With DFT-r2SCAN, we obtain for Ca substituting for Y next to F substituting for O in cubic Y2O3 (most favourable atomic arrangement for each defect charge) (remark: not checked against measurements) a (0/-) charge transition level above the VBM of 4.58 eV, a dε(0/-1)/dP, referenced to the VBM of 16 meV/GPa and a shift per unit pressure of the (0/-1) trap depth measured from the conduction band edge, EC − ET of 11 meV/GPa.

Calculations on N substituting for C next to O substituting for C in 4H-SiC in P63mc, no. 186 (h and k C sites, moment 1 μB for q = 0 and 0 μB for q = -1, metastable structure for q = -1) with DD-r2SCAN (remark: one charge is never the lowest (negative U)) yield a (0/-) charge transition level above the VBM of 3.28 eV and a (0/-) charge transition level below the CBM of 0.22 eV.

With DFT-r2SCAN, we obtain for Te substituting for As next to the In vacancy in CuAu-I ordered In0.5Ga0.5As (alloy with ordered site occupancies, energetically preferred defect structure taken separately for each charge) (remark: the spin is unsure; not checked against measurements) a (0/-) charge transition level above the VBM of 0.08 eV, a dε(0/-1)/dP, referenced to the VBM of -19 meV/GPa and a shift per unit pressure of the (0/-1) trap depth measured from the conduction band edge, EC − ET of 115 meV/GPa.

With r2SCAN+rVV10 with HSE06 band edges, we obtain for vanadium (V, which isn't a vacancy) on Al's site in Al4Sb3As in P-43m (an ordered alloy) (remark: spin-orbit coupling matters here, and is left out; less sure for a partly filled d or f shell; this method missed its lab check) a (0/-) charge transition level above the VBM of 1.11 eV and a (0/-) charge transition level below the CBM of 0.32 eV.

With DD-RSH-CAM, we obtain for S substituting for O in cubic La2O3 (remark: r2SCAN misplaces the host's 4f levels; an unsure finite-size correction; the host's gap may be too wide) a (6+/2+) charge transition level above the VBM of 2.39 eV and a (6+/2+) charge transition level below the CBM of 3.82 eV.

With DFT-HSE06, we obtain for the P vacancy in zinc-blende GaP in F-43m, no. 216 (spin-polarized, total moment 0 μB at charge state +3 and 1 μB at charge state +2) (remark: one charge is never the lowest (negative U)) a (3+/2+) charge transition level above the VBM of 0.26 eV and a (3+/2+) charge transition level below the CBM of 2.00 eV.

With DFT-r2SCAN, we obtain for Sb on the Ga site in cubic GaSb (most favourable atomic arrangement for each defect charge) (remark: not checked against measurements) a (+/0) charge transition level above the VBM of 0.41 eV, a dε(+1/0)/dP, referenced to the VBM of 18 meV/GPa and a shift per unit pressure of the (+1/0) trap depth measured from the conduction band edge, EC − ET of 123 meV/GPa.

With DFT-HSE06, we obtain for N substituting for O next to Zr substituting for Si in alpha-quartz SiO2 in P3221, no. 154 (most favourable atomic arrangement for each defect charge) (remark: not checked against measurements) a (2+/+) charge transition level above the VBM of 1.50 eV.

Calculations on CH2_N defect in free-standing single-layer h-BN with rev-vdW-DF2 (remark: the same atoms are lower as another defect; such values missed their lab check) yield a (+/0) charge transition level above the VBM of 1.48 eV, a CTL (+1/0) w.r.t. vacuum of -4.49 eV, a (0/-) charge transition level above the VBM of 2.05 eV and a CTL (0/-1) w.r.t. vacuum of -3.92 eV.

Calculations on the C interstitial in clausthalite (PbSe) with r2SCAN+rVV10 with HSE06 band edges (remark: a lower state may be missing; spin-orbit coupling matters here, and is left out; this method missed its lab check) yield a (0/-) charge transition level above the VBM of 0.56 eV and a (0/-) charge transition level below the CBM of 0.16 eV.

With DD-RSH-CAM, we obtain for Ir substituting for Al in ordered In0.5Al0.5P in P-4m2, no. 115 (remark: spin-orbit coupling matters here, and is left out; less sure for a partly filled d or f shell; a charge may not be stable; a lower state may be missing) a (2+/+) charge transition level above the VBM of 0.22 eV and a (2+/+) charge transition level below the CBM of 2.15 eV.

With DD-RSH-CAM, we obtain for Ba substituting for Al in YAl3N4 in Cm, no. 8 (ordered alloy, Wyckoff position 2a, coordinated by 4 N at an average distance of 1.96 Å) (remark: this method missed its lab check) a (0/-) charge transition level above the VBM of 1.20 eV and a (0/-) charge transition level below the CBM of 3.05 eV.

With G₀W₀@r2SCAN + r2SCAN relaxation energies, we obtain for Sn on As's site in luzonite Ga3AlAs4 in P-43m (an ordered alloy) (remark: not converged with the cell's size; not checked against measurements) a (0/-) charge transition level above the VBM of 0.43 eV.

With DD-RSH-CAM, we obtain for Re substituting for Ca in fluorite CaF2 (remark: spin-orbit coupling matters here, and is left out; less sure for a partly filled d or f shell; a charge may not be stable; an unsure finite-size correction; the host's gap may be too wide) a (4-/5-) charge transition level above the VBM of 13.09 eV and a (4-/5-) charge transition level below the CBM of 0.25 eV.

Calculations on Cd substituting for Ta in Aurivillius-phase SrBi2Ta2O9 in Cmc21, no. 36 with r2SCAN with HSE06 band edges (remark: the host's gap is unsure; the carriers probably lie mostly on the host's atoms) yield a (+/0) charge transition level above the VBM of 0.80 eV, a (+/0) charge transition level below the CBM of 2.97 eV, a (0/3-) charge transition level above the VBM of 1.21 eV and a (0/3-) charge transition level below the CBM of 2.56 eV.

Calculations on Ge on Si's site next to interstitial N in diamond cubic Si in Fd-3m (net spin 0 μB at charge +1 and 1 μB at charge 0) with DFT-r2SCAN (remark: this method missed its lab check) yield a (+/0) charge transition level above the VBM of 0.25 eV and a (+/0) charge transition level below the CBM of 0.53 eV.

With DD-RSH-CAM, we obtain for interstitial K in Al7BN8 in Cm (an ordered alloy) (remark: a lower state may be missing; the guest may have taken a host atom's site; the carriers may be the host's own; this method missed its lab check) a (+/0) charge transition level above the VBM of 4.28 eV and a (+/0) charge transition level below the CBM of 1.62 eV.

Calculations on a substitutional Pt impurity in C in Fd-3m, no. 227 (spin-polarized, total moment 0 μB at charge state +2 and 1 μB at charge state +1) with HISS (remark: this method missed its lab check) yield a (2+/+) charge transition level above the VBM of 1.38 eV and a (2+/+) charge transition level below the CBM of 4.64 eV.

Calculations on the Rh interstitial in ZB GaAs (most favourable atomic arrangement for each defect charge) with DFT-HSE06 yield a (0/-) charge transition level above the VBM of 1.03 eV, a dε(0/-1)/dP, referenced to the VBM of 8 meV/GPa and a shift per unit pressure of the (0/-1) trap depth measured from the conduction band edge, EC − ET of 109 meV/GPa.

Calculations on Ca on Sc's site in cubic Sc2O3 in Ia-3 (on the 8a site with 6 O neighbours at a mean 2.12 Å) with DFT-HSE06 (remark: a charge may not be stable; the host's gap may be too narrow; not checked against measurements) yield a (2+/+) charge transition level above the VBM of 0.28 eV and a (2+/+) charge transition level below the CBM of 5.43 eV.

With HISS, we obtain for F on O's site next to a vacancy of Zn in wurtzite ZnO in P63mc (net spin 1 μB at charge 0 and 0 μB at charge -1) (remark: this method missed its lab check) a (0/-) charge transition level above the VBM of 1.28 eV and a (0/-) charge transition level below the CBM of 2.18 eV.

Calculations on a substitutional C impurity next to a substitutional N impurity in diamond-cubic Ge in Fd-3m, no. 227 (most favourable atomic arrangement for each defect charge) with DD-r2SCAN yield a (-/2-) charge transition level above the VBM of 0.43 eV, a dε(-1/-2)/dP, referenced to the VBM of 147 meV/GPa and a shift per unit pressure of the (-1/-2) trap depth measured from the conduction band edge, EC − ET of -98 meV/GPa.

With r2SCAN+rVV10 with HSE06 band edges, we obtain for the Ni interstitial in zinc-blende InSb (remark: an unsure finite-size correction; a lower state may be missing; spin-orbit coupling matters here, and is left out; less sure for a partly filled d or f shell; this method missed its lab check) a (+/0) charge transition level above the VBM of 0.28 eV and a (+/0) charge transition level below the CBM of 0.08 eV.

Calculations on an adatom of Co on free-standing monolayer 1T-SnS2 with dielectric-dependent range-separated hybrid r2SCAN (remark: the adatom has sunk in, nearly as a split interstitial; such values missed their lab check) yield a (+/0) charge transition level above the VBM of 2.27 eV, a (+/0) charge transition level below the CBM of 1.31 eV and a CTL (+1/0) w.r.t. vacuum of -5.75 eV.